{"formula": "silicon (amorphous, hydrogenated, 10 at.% H, cell formula H12Si108)", "case": "reaction Si-H + HBr → Si-Br + H2 of one molecule with one Si-H bond, d(Si–H) = 1.49 Å, site selected for a low-lying TS, Si attacked (Si–H 1.49 Å, Si–Si 2.37, 2.42, 2.48 Å), H leaving (bonded to 1 Si)", "xc": "r2SCAN+rVV10", "remark": "this method missed its lab check on reaction energies; a learned potential made the glass; some cells of the glass have a lower form", "final-state energy relative to the free reactant molecule and pristine glass (by-product in the gas phase, negative if exoergic) [eV]": -0.90}
{"formula": "NiSi", "sg": "Pnma", "case": "free-standing 1.28 nm thick (100) film, 20 atomic layers, both faces Si-terminated and cut 0.87 Å above the next Ni layer, with 5.4 Cl atoms/nm² adsorbed in an ordered layer on the top face, 300 K, current along [001]", "xc": "PBEsol on rescaled r2SCAN geometries", "remark": "not checked against measurements", "ballistic conductance per unit width for a Fermi level shift of -0.2 eV [G₀/nm]": 5.64, "ballistic conductance per unit width for a Fermi level shift of -0.1 eV [G₀/nm]": 5.27, "ballistic conductance per unit width for a Fermi level shift of +0.1 eV [G₀/nm]": 5.53, "ballistic conductance per unit width for a Fermi level shift of +0.2 eV [G₀/nm]": 6.45}
{"formula": "ordered Hf0.5Zr0.5O2", "sg": "Cmmm", "case": "Sc substitutional on Zr", "xc": "DD-RSH-CAM", "remark": "the carriers may be the host's own; a charge may not be stable; this method missed its lab check", "upper limit of the stable charge-state range [e]": 1}
{"formula": "germanium", "case": "substitutional Au atom, at the measured lattice, charge 0, spin 1/2, about Cs symmetry, nucleus: Ge with 3 Ge at 2.41 to 2.47 Å and 1 Au at 2.48 Å, 3.89 Å from the atom with the most spin", "xc": "DD-PBE0 on HSE06 geometries", "remark": "sensitive to the k-mesh", "local spin population from Voronoi analysis [electrons]": 0.007}
{"formula": "a shorted capacitor of wurtzite Al0.67Sc0.33N (0001) between Mo(110) electrodes", "case": "8 cation planes thick, ordered alloy with zigzag chains of the rarer cation, bcc Mo strained to fit the film, abrupt single-domain model, polarized from bottom to top, with one N moved from the film's outermost layer into the electrode at the top interface, one per 83 Å², neutral cell", "xc": "LDA on r2SCAN+rVV10 geometries", "remark": "not checked against measurements", "energy to transfer that N atom into the electrode [eV]": 1.49}
{"formula": "gaseous IrO3", "case": "name: iridium trioxide", "xc": "binary-encounter-Bethe (BEB) theory on G0W0 levels//ωB97X-D3(BJ)", "remark": "not checked against measurements", "total EI cross section (100 eV) [Å²]": 9.23, "total EI cross section (200 eV) [Å²]": 8.00, "total EI cross section (500 eV) [Å²]": 5.05, "total EI cross section (1000 eV) [Å²]": 3.16}
{"formula": "organosilicate glass (SiCOH) with 25% of the bridging O atoms replaced by CH2 (Si32C16O48H32 supercell)", "case": "reaction Si-C + H2S → Si-SH + H-C of one molecule with one Si-C bond, one bond selected for low E_product, r = 1.9 Å, θ(Si–C–X) = 108°/109°/117°, nearest neighbors of attacked Si: 1 O and 3 C, of leaving C: 2 H and 2 Si", "xc": "PBE0-D3(BJ) on r2SCAN+rVV10 geometries", "remark": "not checked against measurements; the glass is a bond-switching model", "encounter complex energy relative to the infinitely separated molecule and glass [eV]": -0.18}
{"formula": "NO-covered Al-terminated Ni2Al3(10-11)", "case": "A = 1.21 nm²", "xc": "RPBE//rev-vdW-DF2", "remark": "not checked against measurements; at best metastable in rev-vdW-DF2; lies above a mixture of thinner and denser layers in rev-vdW-DF2", "average adsorption energy per adsorbate at a coverage of 8.3 nm⁻² (negative if bound) [eV]": -2.70}